DFT results

crystal; case; functional; remark; log10 of the rate constant in s⁻¹ (once the molecule is beside the bond, 25 °C)
glassy Zn2SiO4; reaction Si-O + H2O → Si-OH + H-O of one molecule with one Si-O bond, one typical bond, r(Si–O) = 1.66 Å, CN(attacked Si) = 4 O, CN(leaving O) = 2 Si + 1 Zn, θ at O = 120°, 121° relative to the bond; transition-state theory on r2SCAN+rVV10; "not checked against measurements; a learned potential made the glass; other bonds change too; may be several orders of magnitude too high; the search is unsure in glasses with a metal; the highest of 2 saddles; includes the molecule's move from another atom, where it may react more easily; rough, as the saddle's unstable mode wasn't resolved; no tunnelling or back reaction"; -13.9